First-principles data

1. Ga5As3S3 (#25): DD-RSH-CAM with spin-orbit coupling calculated Eg^dir − Eg (DD-RSH-CAM) 0.00 eV
2. LiCa3Ga3 (#12): G0W0@r2SCAN hot-electron lifetime at 2 eV (G0W0) 4.5 fs, mean free path for inelastic scattering of 2 eV electrons at the G0W0 level 1.2 nm, mean free path for inelastic scattering of 5 eV electrons at the G0W0 level 0.3 nm, quasihole lifetime at 2 eV from one-shot GW 1.6 fs, G0W0 hole inelastic mean free path at 2 eV 0.6 nm